Simulation summary

DFT-PBE run on Sn6Ga6CrTb4 in Im-3m finished: lattice constant a = 9.107 Å